Simulation summary

formula  symmetry  functional  result
LaY2Ge4  Immm  r2SCAN meta-GGA  ħω_p 2.99 eV; vF,rms 4.56 ×10⁵ m/s; electrical resistivity times electron MFP 28.8 ×10⁻¹⁶ Ω m²; minimum unscreened plasma frequency 2.01 eV; largest principal value of ωp 3.85 eV; best-axis ρλ 17.7 ×10⁻¹⁶ Ω m²
CaLa3Cu4  P4/mmm  r2SCAN meta-GGA  ħω_p 3.94 eV; vF,rms 4.07 ×10⁵ m/s; electrical resistivity times electron MFP 13.9 ×10⁻¹⁶ Ω m²; minimum unscreened plasma frequency 3.90 eV; largest principal value of ωp 3.96 eV; best-axis ρλ 13.3 ×10⁻¹⁶ Ω m²
Tb2Co3Ga9  Cmcm  r2SCAN meta-GGA  ħω_p 2.92 eV; vF,rms 3.74 ×10⁵ m/s; electrical resistivity times electron MFP 23.3 ×10⁻¹⁶ Ω m²; minimum unscreened plasma frequency 2.34 eV; largest principal value of ωp 3.23 eV; best-axis ρλ 19.4 ×10⁻¹⁶ Ω m²
Pd8InGe2  C2/m  r2SCAN meta-GGA  ħω_p 4.46 eV; vF,rms 5.81 ×10⁵ m/s; electrical resistivity times electron MFP 15.4 ×10⁻¹⁶ Ω m²; minimum unscreened plasma frequency 4.10 eV; largest principal value of ωp 4.82 eV; best-axis ρλ 13.1 ×10⁻¹⁶ Ω m²
La6SnAs2Se3  C2/m  r²SCAN+rVV10  ħω_p 3.25 eV; vF,rms 5.98 ×10⁵ m/s; electrical resistivity times electron MFP 29.2 ×10⁻¹⁶ Ω m²; minimum unscreened plasma frequency 3.13 eV; largest principal value of ωp 3.42 eV; best-axis ρλ 27.9 ×10⁻¹⁶ Ω m²
Ag4Mo2O9  P-1  r2SCAN meta-GGA  ħω_p 1.46 eV; vF,rms 1.93 ×10⁵ m/s; electrical resistivity times electron MFP 51.3 ×10⁻¹⁶ Ω m²; minimum unscreened plasma frequency 0.35 eV; largest principal value of ωp 2.25 eV; best-axis ρλ 22.6 ×10⁻¹⁶ Ω m²
Sc2CoInC  P4/mmm  r2SCAN meta-GGA  ħω_p 2.89 eV; vF,rms 3.24 ×10⁵ m/s; electrical resistivity times electron MFP 20.5 ×10⁻¹⁶ Ω m²; minimum unscreened plasma frequency 2.69 eV; largest principal value of ωp 3.26 eV; best-axis ρλ 14.9 ×10⁻¹⁶ Ω m²
NiV2S4  Fd-3m  r2SCAN meta-GGA  ħω_p 1.50 eV; vF,rms 1.35 ×10⁵ m/s; electrical resistivity times electron MFP 34.8 ×10⁻¹⁶ Ω m²; current spin polarization 83 %